When rock-salt CoO is calculated with r2SCAN meta-GGA, the D_calc is 6.58 g/cm^3, the energy relative to the most stable decomposition products is 120 meV/atom and the E_coh per atom is 4.86 eV/atom. Experimentally, it has a density of 6.44 g/cm³ (rock salt, 303 K, X-ray density) and a cohesive energy of 937 kJ/mol (heats of formation).
We ran r2SCAN meta-GGA on rhombohedral Sc5Zr2NbP8 (space group R3m) and found that its D_calc is 4.25 g/cm^3, its energy relative to the most stable decomposition products is 72 meV/atom, its E_coh per atom is 5.59 eV/atom and its N(EF) is 0.21 per eV per atom.